monoclinic (P21/c) Hf0.5Zr0.5O2 with Si on 3.12% of the cation sites and Ce on 3.12% of the cation sites, stress-free, one quasi-random Hf15Zr15SiCeO64 cell
functional: r2SCAN+rVV10
beta angle of the monoclinic unit cell: 99.7 deg
V/N_cation: 35.01 Å³

P21/c Hf0.5Zr0.5O2 with 3.12% of the cations replaced by Ca and 3.12% by W, σ = 0, single SQS configuration, Hf15Zr15CaWO64
functional: r2SCAN+rVV10
beta angle of the monoclinic unit cell: 99.1 deg
V/N_cation: 34.63 Å³